Simulation summary

We ran DFT (PBEsol) on AgInSe2 (R-3m) (+1.6% uniaxial strain along [1-100]) and found that its density of states N(E) averaged over approximately EF ± 0.2 eV is 0.357 states/eV per atom, its avg. Fermi velocity vF is 4.768 10⁵ m/s, its total energy per atom referenced to zero strain is 1.100 meV atom⁻¹ and its tension-positive uniaxial stress is 1.084 GPa.